Calculated properties

spinel CoCr₂O₄ (No. 227) by r2SCAN+U+rVV10 -> E_f -2.12 eV atom⁻¹; vs experimental value: formation enthalpy -1432.2 kJ/mol (spinel, 298 K)
B₂Ni₆Os₃Ta₇ (No. 38) by GGA-PBE -> magnetic moment per atom 0.00 μ_B/atom
CoKO₂ (No. 122), transition: Néel by r2SCAN+U fit to orders, Monte Carlo -> Néel point from a spin-model fit to magnetic orders 680 K
CuGaGd (No. 62) by r²SCAN -> atomic volume 19.1 Å^3/atom